| crystal | symmetry | system | theory | remark | result |
|---|---|---|---|---|---|
| amorphous form of InGaZnO₄ | - | O atom (bonded to 2 In, 1 Ga and 1 Zn; 3.52 Å from the defect) at an O vacancy holding two H (charge +2; as one H on metal and a hydroxyl; the missing O was bonded to 2 Ga and 1 Zn; nearest metals Ga at 2.0 Å, Zn at 2.1 Å, Ga at 2.5 Å, Ga at 3.1 Å and In at 3.4 Å) | LAK on r2SCAN geometries | such values missed their lab check; a learned potential made the glass | C_Q (e²qQ/h) of ¹⁷O 2.34 MHz |
| hydroxylated α-cristobalite SiO₂(101) (single silanols, 4.9 OH/nm²) | - | O atom (in C3H11HfO3Si; bonded to Si and Hf) of the adsorbed product of the step Hf-O-H* + SiMe3(NMe2) → Hf-O-SiMe3* + HNMe2 (earlier: HfCl4 binds at O-H and loses Cl as HCl, then H2O replaces the grafted group's Cl with OH, releasing HCl (three times)), adsorbed at a surface density of 0.61 × 10¹⁴ per cm² | r2SCAN ΔSCF on r2SCAN+rVV10 geometries | its lab check passed, but had no case like this; the product may have lower forms | O 1s core ionization energy (relative to the vacuum level of the surface with no adsorbate, calibrated using one experimental peak) 536.55 eV; O 1s core-level shift with respect to the substrate line -1.42 eV; O 1s XPS shift due to initial-state effects, measured from the substrate's own peak -0.84 eV; final-state relaxation term in BE(O 1s) − BE(substrate O 1s) -0.58 eV |
| exchange reaction ZrCl₄(g) + AlH(CH₃)₂(g) → ZrHCl₃(g) + Al(CH₃)₂Cl(g) | - | - | collision-limit rate theory on ωB97M-V//ωB97X-D3(BJ) | not checked against measurements; no saddle was found, and the real rate may be far lower | upper limit to log₁₀ k at 100 °C (high-pressure limit, k in cm³ molecule⁻¹ s⁻¹) -11.9; upper limit to log₁₀ k at 200 °C (high-pressure limit, k in cm³ molecule⁻¹ s⁻¹) -11.2; upper limit to log₁₀ k at 300 °C (high-pressure limit, k in cm³ molecule⁻¹ s⁻¹) -10.7; upper limit to log₁₀ k at 400 °C (high-pressure limit, k in cm³ molecule⁻¹ s⁻¹) -10.4 |
| SiCl₂CH₂CHCH₂(ads) → SiClCH₂CHCH₂(ads) + Cl(ads) on Si-terminated NiSi₂(111) | - | - | RPBE//rev-vdW-DF2 | not checked against measurements | energy of reaction with all species adsorbed separately -0.13 eV |
| wurtzite GaN alloyed with La at 16.7% of the cation sites | - | +3% biaxially strained (0001) film, disorder represented by a single Ga₄₀La₈N₄₈ SQS, concerted polarization flip through the flat-layered hexagonal structure | r2SCAN | not checked against measurements | ferroelectric switching barrier 357.7 meV per formula unit; energy offset of the reversed-polarization state from the starting state, without dopant migration 4.8 meV per formula unit; spontaneous polarisation along c, taken as half the switched charge 108.6 μC/cm² |
| Cl-adatom defect on free-standing monolayer PdSe₂ in the pentagonal phase | - | - | HSE06 | not checked against measurements | binding energy of the free neutral atom to the sheet (positive if bound) 1.10 eV |
| m-hafnia | - | (Sn_Hf + Hᵢ) complex, charge +1, C1 symmetry, local vibrational mode: the 2nd highest of 2, a bend or wag of H across its bond to O | PBEsol at r2SCAN's lattice | - | harmonic wavenumber 940 cm⁻¹ |
| pentatitanium trisilicide | No. 193 | stoichiometric compound | RPBE + transition-state theory with r2SCAN vibrations | the same calculation in r2SCAN missed its lab check on diffusion in compounds; a lower path may exist | Ea of Ti net-transport diffusivity (not tracer) at 300 °C, ⊥ c 5.14 eV; log10[D_Ti (cm² s⁻¹)] for net mass transport, not tracer diffusion, at 100 °C, ⊥ c -67.9; log10[D_Ti (cm² s⁻¹)] for net mass transport, not tracer diffusion, at 300 °C, ⊥ c -43.7; log10[D_Ti (cm² s⁻¹)] for net mass transport, not tracer diffusion, at 400 °C, ⊥ c -37.0 |
| palladium–antimony neutral-atom pair in isolation | - | lowest-energy electronic solution found, vs. two non-interacting atoms | scalar-relativistic Hartree-Fock | not checked against measurements | E_int at R = 1.4 Å 46.92 eV; E_int at R = 1.5 Å 29.91 eV; E_int at R = 1.6 Å 18.97 eV; E_int at R = 1.8 Å 7.312 eV; E_int at R = 2 Å 2.469 eV; E_int at R = 2.2 Å 0.538 eV |
| bare Ru(0001) | - | reaction Ru(tmm)(CO)3 → C7H5O3Ru* + H* (by C-H scission; Ru(tmm)(CO)3 = tricarbonyl(trimethylenemethane)ruthenium) at a full inhibitor layer of butanethiol (bound by BuSH → C4H9S* + ½ H2; 5.7 per nm²), less one molecule per cell,, 1.57 nm² cell | r2SCAN+rVV10 | not checked against measurements | reaction energy to the adsorbed products, relative to the separated reactants -0.26 eV |
| amorphous form of Ga₂O₃ | - | O atom (neighbours Ga at 1.83 Å (which has 4 O), Ga at 1.93 Å (4 O), Ga at 2.02 Å (5 O); 2.38 Å from the defect) at an O vacancy (charge 0; the missing O was bonded to 4 Ga; nearest metals Ga at 1.4 Å, Ga at 2.0 Å, Ga at 2.1 Å, Ga at 2.2 Å and Ga at 3.4 Å) | HSE06 ΔSCF on r2SCAN geometries | not checked against measurements; a learned potential made the glass | ΔBE(O 1s) relative to the O mean in the defect-free film 0.09 eV |
| CO2 adsorbed on bare Rh(111) | - | coverage 1.01 per nm², intact | vdW-DF2 | the same calculation in r2SCAN+rVV10 missed its lab check | adsorption energy, defined as E(adsorbate/surface) − E(surface) − E(free adsorbate) 0.21 eV |
| hydroxylated monoclinic ZrO2(-111), with 4.5 bridging OH per nm² | - | MoCl5 adsorbed on a full inhibitor layer of butanethiol (bound by BuSH + OH* → C4H9S* + H2O; 3.0 per nm²), 1.33 nm² cell, gas at 10 Pa | transition-state theory on HSE06-D3(BJ)//r2SCAN+rVV10 | not checked against measurements; with estimated vibrations | log10 of the equilibrium fractional coverage by the intact molecule at 400 °C, ignoring reactions 0.0 |
| clean (100) surface of silicon with p(2×2) ordering of buckled dimers | - | C atom (bonded to 3 H and N; one of 10 alike) of intact adsorbed Ta(NMe2)5, adsorbed at a surface density of 0.85 × 10¹⁴ per cm² | r2SCAN ΔSCF on r2SCAN+rVV10 geometries | not checked against measurements; partly dissociated, with a bond stretched by over 18%; at best metastable, as a reacted form is lower | core-level C 1s binding-energy shift (relative to C bonded to 3 H and N in gaseous Ta(NMe2)5) 1.25 eV; initial-state part of the C 1s shift (relative to C bonded to 3 H and N in gaseous Ta(NMe2)5) 2.83 eV; final-state (screening) part of the C 1s shift (relative to C bonded to 3 H and N in gaseous Ta(NMe2)5) -1.58 eV |
| an isolated pair of neutral N and Ti atoms | - | lowest electronic state found, relative to the separate atoms | scalar-relativistic PBE0 | not checked against measurements | E_int at R = 0.8 Å 61.31 eV; E_int at R = 0.9 Å 31.76 eV; E_int at R = 1 Å 15.42 eV; E_int at R = 1.1 Å 6.086 eV; E_int at R = 1.2 Å 0.608 eV; E_int at R = 1.3 Å -2.553 eV |
| CHCH₂CCCHCHC adsorbed on the Ir (211) facet | - | - | r2SCAN+rVV10//rev-vdW-DF2 | the same calculation in rev-vdW-DF2 missed its lab check | formation energy relative to CH₄(g) and H₂(g) 6.71 eV |
| clean Mo(110) | - | Al atom (in CH3Al; bonded to C, and to 4 Mo of the surface) of the adsorbed product of the step AlMe2* → AlMe* + Me* (earlier: AlMe3 monomer dissociates at its bond to Me), adsorbed at a surface density of 0.89 × 10¹⁴ per cm² | PBEsol ΔSCF on r2SCAN+rVV10 geometries | its lab check passed, but had no case like this; its calibration, in a metal, may not carry over; the product may have lower forms | EB(Al 2p3/2) (EF = 0, calibrated to one experimental line) 72.07 eV |
| zinc-blende GeSi | F-43m | Cu on Ge's site, ordered model, charge -1 | HSE06 (partly with r2SCAN force constants) + T-matrix | not checked against measurements; rough, as its electronic state depends on the k-points; the real, disordered material conducts heat much less well; the force constants are rough | resonance frequency for phonon scattering 1.6 THz |
| gas-phase reaction Sc(NHMe)3 → Sc(NHMe)2 + NHMe | - | - | a collision-limit estimate on ωB97M-V//PBE0-D3(BJ) | not checked against measurements | maximum possible log10 k∞ at 200 °C, k∞ in s⁻¹ -24.2; maximum possible log10 k∞ at 300 °C, k∞ in s⁻¹ -16.7; maximum possible log10 k∞ at 400 °C, k∞ in s⁻¹ -11.4 |
| initially bare bixbyite Y2O3(111), after adsorbing 0.5 HF per nm² | - | 1.94 nm² cell | r2SCAN+rVV10 | - | initial mean Bader charge of surface O later bonded to 1 added H -1.44 e; mean QTAIM (Bader) atomic charge of surface O in the modified surface, 1 added H attached -1.36 e; mean O–Y back-bond length before modification, for back bonds that stay intact, surface O bonded to 1 of the added H 2.198 Å; mean interatomic distance along intact O–Y back bonds in the modified surface, for surface O binding 1 added H 2.417 Å |
| pristine TiN(100) | - | reaction Hthd → thd* + H* (by O-H scission, with the H going to the surface's N; Hthd = 2,2,6,6-tetramethyl-3,5-heptanedione (enol)), lateral cell area 1.78 nm², under 10 Pa of gas | transition-state theory on r2SCAN+rVV10 | this method missed its lab check on sticking probabilities; a structure isn't fully relaxed; the path was followed in a higher electronic state | Arrhenius activation energy Ea with the adsorbed state as initial state, T = 250 °C 1.01 eV; log10 A (s⁻¹), reaction from the adsorbed state, 250 °C 14.4; log10 of the forward rate constant from the adsorbed state (s⁻¹) at 250 °C 4.7; log10(k_rev/s⁻¹) at 250 °C 6.7; log10(forward TOF / s⁻¹) at 250 °C, without the back reaction 4.1 |
| N adatom on free-standing phosphorene | - | - | r2SCAN+rVV10 | the same atoms are lower as another defect; not checked against measurements | defect formation energy in the neutral charge state, with the chemical potential set by N₂ gas 1.42 eV |
| (3 OH + H₂O)/AlN(0001) with one adsorbate atop every surface Al | - | band of the rock of OH2 bonded to Al (3 modes per cell), cell area 1.0 nm² | PBEsol | not checked against measurements; the slab has an unscreened polarization field | infrared intensity I⊥ (per cell, field perpendicular to the surface plane) 27 km/mol |
| bare NiAl(110) | - | surface Al atom (bonded to 6 Ni and 2 Al, and to F of the adsorbate; 0.1 Å above the adsorbate-free surface's top heavy atom) beside reacted CF2 (split into CF (on Al and Ni) and F (on Al)), coverage 1.08 per nm² | PBEsol ΔSCF on r2SCAN+rVV10 geometries | its lab check passed, but had no case like this; other products may be lower | Al 2p3/2 core-level shift with respect to the substrate line 0.47 eV |